Simulation summary

Formula & Symmetry & Method & Result \\
\hline
Y3Rh2B2N3 & I4/mmm, tetragonal & DFT-r2SCAN & ε2 at 3 eV excluding the intraband (Drude) term 8.3; ε2 at 5 eV excluding the intraband (Drude) term 6.5 \\
LaCo2GeP & I4mm, tetragonal & DFT-r2SCAN & ε2 at 3 eV excluding the intraband (Drude) term 11; ε2 at 5 eV excluding the intraband (Drude) term 9.0 \\
LaRh3Ge2 & P6/mmm, hexagonal & DFT-r2SCAN & ε2 at 3 eV excluding the intraband (Drude) term 12; ε2 at 5 eV excluding the intraband (Drude) term 8.0 \\
Ba3SrGa3 & P63/mmc & DFT-r2SCAN & ε2 at 0.5 eV excluding the intraband (Drude) term 23; ε2 at 0.75 eV excluding the intraband (Drude) term 20; ε2 at 1 eV excluding the intraband (Drude) term 19; ε2 at 1.25 eV excluding the intraband (Drude) term 19; ε2 at 1.5 eV excluding the intraband (Drude) term 19; ε2 at 2 eV excluding the intraband (Drude) term 18 \\
PdSnGe & F-43m & DFT-r2SCAN & ε2 at 3 eV excluding the intraband (Drude) term 13; ε2 at 5 eV excluding the intraband (Drude) term 7.0 \\
Sr2Pd6AlSi & C2/m, monoclinic & DFT-r2SCAN & ε2 at 0.5 eV excluding the intraband (Drude) term 44; ε2 at 0.75 eV excluding the intraband (Drude) term 34; ε2 at 1 eV excluding the intraband (Drude) term 22; ε2 at 1.25 eV excluding the intraband (Drude) term 18; ε2 at 1.5 eV excluding the intraband (Drude) term 17; ε2 at 2 eV excluding the intraband (Drude) term 16 \\
dicopper oxide & Imma, orthorhombic & DFT-r2SCAN & ε2 at 3 eV excluding the intraband (Drude) term 11; ε2 at 5 eV excluding the intraband (Drude) term 4.6 \\
Sc6MgTe2 & P-62m & DFT-r2SCAN & ε2 at 0.5 eV excluding the intraband (Drude) term 49; ε2 at 0.75 eV excluding the intraband (Drude) term 29; ε2 at 1 eV excluding the intraband (Drude) term 27; ε2 at 1.25 eV excluding the intraband (Drude) term 22; ε2 at 1.5 eV excluding the intraband (Drude) term 22; ε2 at 2 eV excluding the intraband (Drude) term 12 \\